Simulation summary

Crystal, Space group, Case, Method, Remark, Result
rutile magnesium fluoride, -, "Ba-on-Mg substitution, dopant-favourable growth limit, (Δμ_Ba, Δμ_Mg) = (-1.15, 0) eV with respect to the elements", r²SCAN with HSE06 band edges + a polaron self-interaction correction, not converged with the cell's size; not checked against measurements, ΔE_f(q = +1) with the Fermi energy at the VBM 0.95 eV
NbI5* scission to NbI4* + I* on Si-terminated NbSi2 (10-12) precovered by 5.2 I nm⁻², -, surface cell area 1.53 nm², harmonic transition-state theory on RPBE//rev-vdW-DF2, "it may split as it lands; only an estimate, as no saddle converged; may be too fast, as any rise to the separated fragments isn't counted; the reactant is unbound in this method, so this means little", "200 °C forward rate constant, log10(k/s⁻¹) 13.0; 300 °C forward rate constant, log10(k/s⁻¹) 13.1; 400 °C forward rate constant, log10(k/s⁻¹) 13.1"
amorphous ternary oxide containing indium and gallium in a mole ratio of 1 to 2, -, "Ga atom (bonded to 4 O; 2.88 Å from the defect) at an O vacancy holding one H (charge -1; as H on metal; the missing O was bonded to 3 Ga; nearest metals Ga at 1.6 Å, In at 2.2 Å, Ga at 2.3 Å, Ga at 2.9 Å and Ga at 3.4 Å)", DFT (r2SCAN), "not checked against measurements; a learned potential made the glass; metals trap two of the electrons, and in HSE06 such forms are almost never as stable as charge +1; without the cell's charged background, about 0.2 eV higher per unit of positive charge; with the core hole its sign may differ", initial-state contribution to the Ga 1s binding energy shift from the average over Ga atoms in the defect-free film 0.00 eV; initial-state Ga 1s core-level binding energy shift relative to the same atom in the defect-free structure -0.01 eV
reaction AlH(CH3)2* → AlH(CH3)* + CH3* on Al-terminated γ-TiAl(110) precovered with 7.3 I per nm², -, surface cell area 1.37 nm², RPBE//rev-vdW-DF2, "the layer has a lower arrangement that the search missed; the barrier may be too high, as the path starts above the reactants' lowest state; the surface itself rearranges; counts from the reactant's rearranged layer; the top may be too high, as its layer is in a higher form than the reactant's; the search may have missed a lower arrangement of the layer; may include a further rebuilding of the surface; any barrier to entering the layer is left out; no saddle was found on the path", "maximum energy along the proposed reaction path, relative to the gas-phase reactant 1.43 eV"
wurtzite aluminum nitride, -, "pair made of a Ca-on-Al substitution and a H interstitial defect, total spin moment of 1 μB in the +1 charge state and 0 μB in the 0 charge state", DD-r²SCAN, such values missed their lab check, emission linewidth at 0 K for electron capture by the +1 charge state 0.57 eV
aluminum antimonide, #216, "Sb on Al's site at the Sb core of the 30° Shockley partial, Burgers vector 1/6⟨112⟩, line along ⟨110⟩, glide plane (111), core structure: glide set, with its core atoms paired along the line, one defect per 17.5 Å of line", HSE06 on r²SCAN geometries, "the same calculation in r2SCAN missed its lab check in Si; includes the potential of a charged line, which depends on the cell", "defect–dislocation binding energy at midgap E_F, q = -2 at the core and q = +1 in the bulk, positive for attraction 0.85 eV; segregation energy to the dislocation for charge state +2, sign chosen so that positive means attraction -0.09 eV; segregation energy to the dislocation for charge state +1, sign chosen so that positive means attraction 0.19 eV; segregation energy to the dislocation for charge state -2, sign chosen so that positive means attraction 2.53 eV"
reaction Hf(MeCp)2* + H* → Hf(MeCp)* + MeCpH* on Hf/N-terminated HfN(100), -, MeCpH: 1-methylcyclopentadiene, r²SCAN+rVV10//rev-vdW-DF2, "the same calculation in rev-vdW-DF2 missed its lab check; only an estimate, as no saddle converged", activation energy E_a (reference: reactants adsorbed separately) 1.64 eV
zinc-blende silicon carbide, -, "W-on-Si substitution, 3C polytype, charge +1, spin 1/2, about D2d symmetry, nucleus: W with 4 C at 1.99 Å, part of the defect and with the most spin", hybrid DFT (HSE06), -, atomic spin population (Voronoi partitioning) 0.709 electrons; N_s↑ − N_s↓ in the atom's PAW sphere 0.058 electrons; N_d↑ − N_d↓ in the atom's PAW sphere 0.662 electrons; f-orbital spin population in the atom's PAW sphere -0.001 electrons
melt-quenched amorphous InGaZnO4 (quench rate 3 K/ps), -, "O atom (bonded to 2 In and 1 Ga; 2.90 Å from the defect) at an O vacancy holding two H (charge +2; as one H on metal and a hydroxyl; the missing O was bonded to 2 In and 2 Zn; nearest metals In at 2.1 Å, In at 2.1 Å, Zn at 2.2 Å, Zn at 2.5 Å and Ga at 3.4 Å)", DFT (r2SCAN), "not checked against measurements; a learned potential made the glass; without the cell's charged background, about 0.2 eV higher per unit of positive charge; with the core hole its sign may differ", initial-state contribution to the O 1s binding energy shift from the average over O atoms in the defect-free film 0.30 eV; initial-state O 1s core-level binding energy shift relative to the same atom in the defect-free structure 0.23 eV
"vacancy-compensated Tm-doped Hf0.5Zr0.5O2 (monoclinic, P21/c) with 6.25% Tm on cation sites and 1.56% vacancies on O sites", -, "zero stress, one Hf15Zr15Tm2O63 special quasirandom structure (SQS)", HSE06 on r²SCAN+rVV10 geometries, not checked against measurements; 4f levels left out, highest occupied state relative to that of the ferroelectric Pca2_1 phase (anion alignment) 0.04 eV; conduction-band offset relative to the polar Pca21 phase (anion-aligned) 0.34 eV
periclase (magnesia), -, "pair made of a Ti-on-Mg substitution and an O monovacancy, charge 0, spin 1, about C4v symmetry, nucleus: Mg with 6 O at 2.09 to 2.11 Å, 3.07 Å from the atom with the most spin, mean of 4 alike", hybrid DFT (HSE06), -, ²⁵Mg NQCC -0.37 MHz; atomic spin population (Voronoi partitioning) 0.003 electrons
alpha-quartz SiO2, P3221, "F on O's site next to S on O's site, net spin 1 μB at charge 0 and 0 μB at charge -1, in a metastable form at charge -1", hybrid DFT (HSE06), one charge is never the lowest (negative U); such values missed their lab check, "lattice relaxation energy in charge state 0, starting from the relaxed structure of charge state -1 2.61 eV; lattice relaxation energy in charge state -1, starting from the relaxed structure of charge state 0 1.75 eV"